Simulation summary

| crystal | space group | system | functional | computed energy band gap [eV] |
|---|---|---|---|---|
| SrSn2O3 | P21/m | - | MS2 | 1.1 |
| Rb2AgInCl6 double perovskite | Fm-3m | on the lattice of Cs2AgInCl6 | HSE06@PBE | 2.3 |
| CrOBr | - | two-dimensional structure, in-plane strain: +3%, biaxial | DFT-PBEsol | 0.4 |
| CdZn4Te5 | I-4m2 | - | hybrid DFT (HSE06) | 1.8 |